Al$_3$CuGaGe$_8$Li$_3$N$_{16}$ [P1] / r²SCAN / net magnetic moment μ 0.00 Bohr magnetons per atom
ClF$_2$Ga [C2/m] / r²SCAN+rVV10 / heat of formation -2.37 eV per atom
KCuZrSe3 [Cmcm], (010) surface, against: TiO2 / r²SCAN+rVV10 / depth of the valence band maximum below the vacuum level in semilocal DFT 2.11 eV / electron affinity (semilocal DFT) 1.61 eV
Br$_2$C$_3$ScZr$_3$ [P2/c] / r²SCAN / volumetric mass density 5.55 g/cm^3 / ΔE vs. competing phases -2 meV atom⁻¹ / crystal binding energy relative to isolated atoms 6.46 eV per atom / electronic density of states at the Fermi level N(E$_F$) 0.10 per eV per atom
zircon-type BNbO$_4$, (112) surface plane / r²SCAN / surface energy γ 0.97 J/m^2
Hf$_3$Lu$_4$O$_{12}$ [P-1] / r²SCAN / modulus of rigidity (G) 83 GPa / tensile modulus 217 GPa
Te$_4$W$_3$ [R-3] / r²SCAN+rVV10 / volume 25.7 Å3/atom
CFe$_{12}$N$_2$ [P312], (2-1-11) surface plane / r²SCAN / work function φ 4.24 eV
ordered Cs$_{0.5}$K$_{0.5}$Sc$_4$TiB$_8$O$_2$ [P2/m] / r²SCAN+rVV10 / heat of formation -1.42 eV per atom
Cu$_4$S$_4$Ti [P-43m] / r²SCAN+rVV10 / net magnetic moment μ 0.00 Bohr magnetons per atom
Cu$_2$Ni$_2$SnZn$_3$ [P6$_3$/mmc] / HSE / computed VBM–CBM gap 0.00 eV
GeMn$_2$O$_6$ [Pbcn] / r²SCAN / volume 9.1 Å3/atom